Computed values

Crystal  Space group  System  Method  Remark  Result
Y3As2Bi  No. 164  -  DFT (LDA)  doubtful: it includes the strain energy of another functional's geometry  formation energy -1.38 eV/atom
Na2InGaSe4  No. 82  -  DFT (r2SCAN)  -  static dielectric constant 8.2
La4Mg3Ga  No. 166  at 3 GPa  BEEF-vdW  -  volume 28.1 Å³/atom
BaCuBSe3  No. 12  at 2 GPa  hybrid DFT (HSE06)  -  lattice constant a 11.70 Å; lattice constant b 6.831 Å; lattice constant c 7.985 Å; density 5.229 g/cm³; mean distance to the nearest neighbour 2.223 Å; shortest distance from Ba to its first shell of neighbours 3.274 Å
TlHBr  Immm  -  DFT (PBEsol)  doubtful  electron effective mass 0.57 m_e
kotulskite (PdTe)  -  +2.4% [1-100] uniaxial strain, lateral dimensions fixed  DFT (LDA)  -  density of states within about 0.2 eV of the Fermi level 0.509 states/eV per atom; energy relative to the unstrained cell 5.308 meV/atom; uniaxial stress, positive in tension 3.690 GPa
Sn3Ge2S10  P-3m1  -  DFT (LDA)  -  volume 20.6 Å³/atom
Fr2K2OI2  No. 139  -  r2SCAN+D3(BJ)-ATM  -  lowest optical phonon at the zone centre (negative if imaginary) 26.57 cm⁻¹; mean electronic relative permittivity 3.053; long-wavelength refractive index (mean over directions) 1.747
BaYTe2  No. 166  -  DFT (PBEsol)  -  formation energy -1.59 eV/atom
Hf3TiO8  No. 121  -  DFT (PBEsol)  -  volume 10.8 Å³/atom
BaHfAs2O8  No. 12  -  evGW@r2SCAN  -  theoretical smallest direct gap 7.798 eV
BaSrAl2Ga2O8  No. 147  -  r2SCAN+D4  -  electron effective mass 0.40 m_e
IrPdSi  F-43m  -  hybrid DFT (HSE06)  doubtful: it includes the strain energy of another functional's geometry  formation energy -0.72 eV/atom
MgCN2  No. 166  (11-20)-plane biaxial strain: -1%  hybrid DFT (HSE06)  -  theoretical smallest direct gap 5.862 eV; energy relative to the unstrained cell 2.209 meV/atom; mean in-plane stress, positive in tension -3.068 GPa
PbSiS4  No. 82  -  hybrid DFT (HSE06)  -  volume 26.9 Å³/atom
Nb4CuAg  No. 99  -  rev-vdW-DF2  -  density of states within about 0.4 eV of the Fermi level 0.818 states/eV per atom
In5AlP4As2  No. 156  -  PET-MAD-S 1.6 (machine-learned potential)  without LO-TO splitting  highest zone-center phonon 424 cm-1
Cu2HgSiS4  No. 31  -  DFT (PBEsol)  -  theoretical band gap 0.52 eV
FeO2  No. 102  -  hybrid DFT (HSE06)  -  largest spin moment on one atom 1.878 μB
LiAuH2  No. 166  -  DFT (PBEsol)  -  formation energy -0.27 eV/atom
InBi  No. 129  (001)-plane biaxial strain: +0.8%  rev-vdW-DF2  without LO-TO splitting  highest zone-center phonon 110 cm-1
In3Ga2Al2As7  R3m  -  PET-OMAD-S+D3(BJ) (machine-learned potential)  -  formation energy -0.21 eV/atom
YSc2S3  No. 164  -  TM  -  formation energy -2.05 eV/atom
Mn5HgS2Te4  No. 156  -  HISS  not the ground state  largest spin moment on one atom 4.723 μB